Calculated properties

Crystal, Symmetry, Functional, Remark, Longitudinal wave speed cL in a polycrystal [km s⁻¹], Isotropic aggregate VS [km s⁻¹], θD^el [K]
Y₂RuCo, Fm3̄m, SevenNet-l3i5 (machine-learned potential), -, 3.956, 1.649, 206.4
K2Po, Fm-3m, PET-MAD-S 1.6 (machine-learned potential), -, 2.529, 1.427, 130.0
SrCa₃Pt₂Pd, R3m, GGA-PBEsol, -, 3.513, 1.867, 214.7
Sr4TeS3, Pm-3m, GGA-PBEsol, -, 4.613, 2.713, 290.4
ordered BaMg₀.₅Cd₀.₅, P4/mmm, r²SCAN, -, 2.846, 1.675, 161.8
MnNi₃Se₄, P4̄3m, MACE-MPA-0 (machine-learned potential), -, 3.451, 1.800, 223.0
Sr₂ZrMnO₆, Fm3̄m, MACE-MPA-0 (machine-learned potential), not the ground state, 6.901, 3.876, 547.7
half-Heusler NaCdAs, -, DFT-LDA, -, 4.171, 2.377, 279.9